Calculated properties

Task: estimate the HSEsol result for a V3AsN(110) slab [Cmcm] (11.7-Å-thick slab) (remark: doubtful: it includes the strain energy of another functional's geometry).
Answer: surface energy 2.04 J/m2

Q: What does HSE12 give for a CsKZn2As2(11-20) slab [P-3m1] (6.3-Å-thick slab) (remark: doubtful: it includes the strain energy of another functional's geometry)?
A: The surface energy is 0.42 J/m2.

Task: estimate the BEEF-vdW result for a TiNbMo2N4(11-20) slab [P-6m2] (4.3-Å-thick slab) (remark: doubtful: it includes the strain energy of another functional's geometry).
Answer: surface energy 2.57 J/m2

Task: estimate the HSE06 result for a MnFe2Ni3(101) slab [P4/mmm] (7.2-Å-thick slab) (remark: doubtful: it includes the strain energy of another functional's geometry).
Answer: surface energy 1.89 J/m2

In experiments on V (bcc, Im-3m), the mean surface energy is 2.5 J/m².
Task: estimate the HISS result for the (0001) surface of V [Im-3m] (10.6 Å film) (remark: doubtful: it includes the strain energy of another functional's geometry).
Answer: surface energy 2.83 J/m2

Task: estimate the rev-vdW-DF2 result for a TaMoSi(10-10) slab [P-62m] (11.9-Å-thick slab) (remark: doubtful: it includes the strain energy of another functional's geometry).
Answer: surface energy 3.02 J/m2

Task: estimate the PBEsol result for a BiGaO3(100) slab [Pnma] (8.4-Å-thick slab).
Answer: surface energy 0.80 J/m2

Task: estimate the PBEsol result for the (010) surface of NbPtSi [Pnma] (3.8 Å film).
Answer: surface energy 2.48 J/m2